Computed values

1. tetragonal tungsten monoboride, monocrystalline with (100) top facet, current flow in the plane of that facet and normal to [010], zero surface specularity: r2SCAN + a Boltzmann size-effect model (remark: not checked against measurements; its bulk resistivity comes from a calculation that missed its lab check) resistivity of a 5 nm wide square wire at 295 K 48.7 micro-ohm cm, resistivity of a 10 nm wide square wire at 295 K 33.2 micro-ohm cm, resistivity of a 20 nm wide square wire at 295 K 25.6 micro-ohm cm
2. platinum cobaltate delafossite, single-crystalline, specularity parameter p = 0, average over crystal orientations: PBEsol + a Boltzmann size-effect model (remark: not checked against measurements; its bulk resistivity comes from a calculation that missed its lab check; may not be converged) resistivity of a 5 nm wide square wire at 295 K 9520 micro-ohm cm, resistivity of a 10 nm wide square wire at 295 K 5410 micro-ohm cm, resistivity of a 20 nm wide square wire at 295 K 3230 micro-ohm cm, resistivity of a 50 nm wide square wire at 295 K 1810 micro-ohm cm
3. MoB (space group I41/amd), (111) top surface, current in that plane and perpendicular to [1-10], single crystal with fully diffuse surfaces: r2SCAN + a Boltzmann size-effect model (remark: not checked against measurements; its bulk resistivity comes from a calculation that missed its lab check) resistivity of a 5 nm wide square wire at 295 K 46.3 micro-ohm cm, resistivity of a 10 nm wide square wire at 295 K 30.8 micro-ohm cm, resistivity of a 20 nm wide square wire at 295 K 23.1 micro-ohm cm
4. YCoGe2 (space group Cmcm), (110) top surface, current in that plane and perpendicular to [001], single crystal with fully diffuse surfaces: r2SCAN + a Boltzmann size-effect model (remark: not checked against measurements; its bulk resistivity comes from a calculation that missed its lab check) resistivity of a 5 nm wide square wire at 295 K 153 micro-ohm cm, resistivity of a 10 nm wide square wire at 295 K 102 micro-ohm cm, resistivity of a 20 nm wide square wire at 295 K 76.9 micro-ohm cm
5. HfAu3 (space group Pmmn), top-surface normal (110), J in the surface plane, J ⊥ [001], single crystal, p = 0, b > a setting: r2SCAN + a Boltzmann size-effect model (remark: not checked against measurements; its bulk resistivity comes from a calculation that missed its lab check) resistivity of a 5 nm wide square wire at 295 K 33.9 micro-ohm cm, resistivity of a 10 nm wide square wire at 295 K 25.4 micro-ohm cm, resistivity of a 20 nm wide square wire at 295 K 21.2 micro-ohm cm